Formula & Case & Functional & Remark & Result \\
\hline
bond scission in SiHBr* yielding SiH* + Br* on Si-terminated TiSi(210) (axes chosen so that b < c < a) & - & RPBE//rev-vdW-DF2 & not checked against measurements & reaction energy (each species adsorbed separately) -0.03 eV \\
cyclic CH$_2$CH$_2$CH$_2$CH$_2$CH$_2$CH$_2$ adsorbed on the Ir(211) surface & - & rev-vdW-DF2 & this method missed its lab check & adsorption energy (negative if bound) -0.83 eV; formation energy (against CH4(g) and H2(g)) 2.98 eV \\
the reaction SiOH* → OH* + Si* on Ru(10-11) & - & optB88-vdW//rev-vdW-DF2 & not checked against measurements & reaction energy (each species adsorbed separately) 0.45 eV \\
(001)-oriented polar orthorhombic Hf$_{0.5}$Zr$_{0.5}$O$_2$ (space group Pca2_1) between short-circuited titanium-terminated TiN(111) electrodes & 8 cation planes thick, ordered alloy, rock-salt TiN strained to fit the film, abrupt single-domain model, polarization counted from cubic fluorite, with 1/2 O removed for each outermost cation at its top interface, polarized toward the top interface & r²SCAN+rVV10 & not checked against measurements; the film became distorted at an interface; the reference film became distorted at an interface & shift of the top interface's electron barrier from the stoichiometric interface's 0.12 eV \\
4H-CSi & Mg in an interstitial position, 4H polytype, charge +2, no free-carrier scattering, averaged over directions & PBEsol (partly with r²SCAN force constants) + T-matrix and Boltzmann transport & the same calculation in r2SCAN missed its lab check on dopants that give free carriers; the defect's scattering is probably a little low; from a small supercell, whose images affect the defect strongly & threshold defect concentration (lowering the lattice thermal conductivity at 300 K by 10%) 1.1e+19 cm⁻³; threshold defect concentration (lowering the lattice thermal conductivity at 300 K by 50%) 2.1e+20 cm⁻³ \\
amorphous Al$_2$O$_3$ layer between W(110) electrodes & - & DFT (r2SCAN) & one small model of the interface & number of Bader electrons gained by the electrode per interface area -1.10 per nm² \\
a-Si$_3$N$_4$ & reaction Si-N + H2S → Si-SH + H-N of one molecule with one Si-N bond, at one 1.65 Å bond picked as typical, with the attacked Si bonded to 4 N, and the leaving N to 2 Si at an angle of 129° to the bond & PBE0-D3(BJ) on r²SCAN+rVV10 geometries & the same calculation in r2SCAN+rVV10 missed its lab check on reaction energies; a learned potential made the glass; other bonds change too; the attacked bond doesn't fully break & reaction energy (from the free gas and the empty glass, negative if favourable) 1.74 eV \\
bare α-Al2O3(0001) & surface Al atom (bonded to 3 O, and to N of the adsorbate; 0.4 Å above the adsorbate-free surface's top heavy atom) beside intact adsorbed benzotriazole, coverage 0.73 per nm² & r²SCAN on r²SCAN+rVV10 geometries & - & Bader charge of Al (ground state) 2.48 e; Bader charge of Al (with the core hole, counting its charge) 2.95 e \\
gas-phase ligand exchange Cu(iPr-amd) + BH3 → CuH + BH2N(C(CH3)(NCH(CH3)2))(CH(CH3)2) & iPr-amd: N,N'-diisopropylacetamidinate & transition-state theory with Eckart tunneling on PBE0-D3(BJ)//ωB97X-D3(BJ) & not checked against measurements; in ωB97M-V at 300 °C it's limited by collisions, so only an upper bound; overstated, as the saddle lies below the reactants; the pair may be trapped as a complex & log10 of the rate constant in cm³ molecule⁻¹ s⁻¹ (100 °C, high-pressure limit) -9.2; log10 of the rate constant in cm³ molecule⁻¹ s⁻¹ (200 °C, high-pressure limit) -9.2; log10 of the rate constant in cm³ molecule⁻¹ s⁻¹ (300 °C, high-pressure limit) -9.1; log10 of the rate constant in cm³ molecule⁻¹ s⁻¹ (400 °C, high-pressure limit) -9.1 \\
MgCl2(10-14) & reaction Mg* + 2 Cl* + HCOOH(g) → Mg vacancy + MgCl(HCOO)(g) + HCl(g) at a top Mg atom (originally bonded to 5 Cl), 1.56 nm² cell & HSE06-D3(BJ)//r²SCAN+rVV10 & r2SCAN+rVV10 missed its lab check on which materials etch & overall reaction energy per atom removed 3.29 eV \\
gas-phase reaction B(OiPr)3 → B(OH)(OiPr)2 + propene & - & transition-state theory on ωB97M-V//PBE0-D3(BJ) & not checked against measurements & log10 of the high-pressure rate constant in s⁻¹ (200 °C) -15.0; log10 of the high-pressure rate constant in s⁻¹ (300 °C) -9.9; log10 of the high-pressure rate constant in s⁻¹ (400 °C) -6.3 \\
Al(CH3CH(CH2)CH3)2(iPr-amd) adsorbed on Al/Co-terminated CoAl(110) & iPr-amd: N,N'-diisopropylacetamidinate & detailed balance with unit sticking on optB88-vdW//rev-vdW-DF2 & the same calculation in rev-vdW-DF2 missed its lab check on binding energies & log10 of the desorption rate constant in s⁻¹ (200 °C) 6.5; log10 of the desorption rate constant in s⁻¹ (300 °C) 9.2; log10 of the desorption rate constant in s⁻¹ (400 °C) 11.1 \\